According to r²SCAN ΔSCF on r²SCAN+rVV10 geometries, a surface Hf atom (bonded to 3 O and 3 F, and to S of the adsorbate; 2.7 Å below the adsorbate-free surface's top heavy atom) beside intact adsorbed EtSH on amorphous HfO2 surface at a coverage of 6.7 F atoms per nm² (adsorbed at a surface density of 0.84 × 10¹⁴ per cm²) (remark: its lab check passed, but had no case like this; one small patch, and a learned potential made the glass; the surface is metastable, as it has a lower form; less sure for a transition metal in a compound) has a binding energy offset of the hafnium 4f7/2 photoemission peak from the substrate's own peak of 0.62 eV, an initial-state Hf 4f7/2 chemical shift referenced to the substrate signal of 0.53 eV and a Hf 4f7/2 final-state shift vs. the substrate line of 0.09 eV.